Calculated properties

Within MACE-MPA-0+D3(BJ) (machine-learned potential), SnSr2O4 (space group Cmce) (-3% equibiaxial strain in (100), other strain components zero) (remark: without LO-TO splitting) is found to have an ω_max(Γ) of 814 cm-1.

CuLaSb (space group I41md) was studied in DFT-PBEsol (remark: without LO-TO splitting), where its ω_max(Γ) equals 224 cm-1.

Cu4Rh (space group I4/mmm) was studied in PET-MAD-S 1.6 (machine-learned potential) (remark: without LO-TO splitting), where its ω_max(Γ) equals 239 cm-1.

Zn2CsRbP2 (space group P-3m1) was studied in DFT-PBEsol (remark: without LO-TO splitting), where its ω_max(Γ) equals 317 cm-1.